DFT results

DFT-r2SCAN run on Hf2ZrCN (R3m), (11-20) face, 4.9 Å film finished: theoretical band gap = 0.00 eV
DFT-PBEsol run on indium iron oxide InFeO3 (P63/mmc), neutral vacancy on the In sublattice (VIn), 30-atom cell (remark: doubtful) finished: density of states within about 0.4 eV of the Fermi level = 0.380 states/eV per atom, spin polarisation near the Fermi level = -58.04 %, net spin moment of the cell = 19.63 μB, largest spin moment on one atom = 2.730 μB